First-principles data

GGA-PBEsol run on RuGdSi in P4/nmm, No. 129, (100)-oriented surface, 10.4 Å thick finished: density of states within about 0.2 eV of the Fermi level = 0.897 states/eV per atom, spin polarisation near the Fermi level = -7.55 %, largest spin moment on one atom = 6.854 μB
GGA-PBEsol run on Mo2VNb in Fm-3m, No. 225, (110)-oriented surface, 4.4 Å thick finished: density of states within about 0.2 eV of the Fermi level = 1.129 states/eV per atom
r²SCAN run on SrPd2Si2 in I4/mmm, (100) surface, 10.7 Å film finished: density of states within about 0.2 eV of the Fermi level = 0.511 states/eV per atom
GGA-PBEsol run on Ga6VTi5 in Immm, No. 71, (001)-oriented surface, 11.7 Å thick finished: density of states within about 0.2 eV of the Fermi level = 0.753 states/eV per atom
HSE06 run on InZnLaCa in F-43m, No. 216 finished: density of states within about 0.2 eV of the Fermi level = 0.370 states/eV per atom, mean Fermi velocity = 5.852 10⁵ m/s
r²SCAN run on Cu5AgNi2 in Pmm2, No. 25 finished: density of states within about 0.2 eV of the Fermi level = 0.491 states/eV per atom
SCAN+rVV10 run on Ta2FeS6 in C2/m, No. 12, nanosheet, 1 ML finished: density of states within about 0.2 eV of the Fermi level = 0.150 states/eV per atom, spin polarisation near the Fermi level = -21.36 %, largest spin moment on one atom = 2.365 μB
HSE06 run on Ag2ZrHf, (110) slab, thickness ≈ 7 Å, Nb substituted for the outermost Zr finished: density of states within about 0.2 eV of the Fermi level = 0.481 states/eV per atom
GGA-PBEsol run on ZnAuCaSr in Amm2, No. 38, (010)-oriented surface, 4.3 Å thick finished: density of states within about 0.2 eV of the Fermi level = 0.744 states/eV per atom
HSE06 run on CoFeSi in P-62m, No. 189, (10-10)-oriented surface, 10.1 Å thick (remark: doubtful: the run may have ended in a false, metastable or unconverged electronic or spin state) finished: density of states within about 0.2 eV of the Fermi level = 0.216 states/eV per atom, spin polarisation near the Fermi level = 40.43 %, largest spin moment on one atom = 2.947 μB
r²SCAN run on Pd2Pt8Rh in C2/m, No. 12, (001)-oriented surface, 17.8 Å thick finished: density of states within about 0.2 eV of the Fermi level = 1.717 states/eV per atom
r²SCAN run on SrPdAs in P63/mmc, (11-20) surface, 4.2 Å film finished: density of states within about 0.2 eV of the Fermi level = 1.087 states/eV per atom
r2SCAN+D3(BJ) run on SnNbSe4 in C2/m, No. 12, nanosheet, 1 ML finished: density of states within about 0.2 eV of the Fermi level = 0.437 states/eV per atom
BEEF-vdW run on Al5Pd2Zr in I4/mmm, No. 139 finished: density of states within about 0.2 eV of the Fermi level = 0.202 states/eV per atom
HSE06 run on Al3Ni2Ru3Ti2 in C2/m, No. 12, (100)-oriented surface, 11.9 Å thick finished: density of states within about 0.2 eV of the Fermi level = 0.434 states/eV per atom
GGA-PBEsol run on TiTa3C4 in R-3m, No. 166, (11-20)-oriented surface, 4.7 Å thick finished: density of states within about 0.2 eV of the Fermi level = 0.630 states/eV per atom
HSEsol+SOC run on Pt3W in Pmmn, No. 59, (001)-oriented surface, 9.7 Å thick finished: density of states within about 0.2 eV of the Fermi level = 0.448 states/eV per atom
HSE06 run on Ga2Sr2Ge in C2/m, No. 12, (001)-oriented surface, 10.5 Å thick finished: density of states within about 0.2 eV of the Fermi level = 0.364 states/eV per atom
GGA-PBEsol run on rutile-type molybdenum(IV) oxide finished: density of states within about 0.2 eV of the Fermi level = 0.321 states/eV per atom
GGA-PBEsol run on Bi3Mn2 in R-3c, No. 167 finished: density of states within about 0.2 eV of the Fermi level = 0.809 states/eV per atom, spin polarisation near the Fermi level = -28.11 %, shear modulus (Hill average) = 24.21 GPa, Young's modulus (Hill average) = 61.90 GPa, elastic constant C11 = 68.23 GPa, elastic constant C12 = 32.63 GPa
r²SCAN run on Al2La2Se, (11-20) slab, with a thickness of about 9 Å, orientation given in the ordered crystal's own axes finished: density of states within about 0.2 eV of the Fermi level = 0.601 states/eV per atom
HISS run on GeSi3C in R-3m, No. 166, (11-20)-oriented surface, 7.2 Å thick finished: density of states within about 0.2 eV of the Fermi level = 0.143 states/eV per atom
LDA run on D019 SnTi3 in P63/mmc, No. 194, (10-11)-oriented surface, 3.4 Å thick finished: density of states within about 0.2 eV of the Fermi level = 1.605 states/eV per atom
r²SCAN run on NbRh in P21/m, (110) surface, 9.5 Å film finished: density of states within about 0.2 eV of the Fermi level = 0.889 states/eV per atom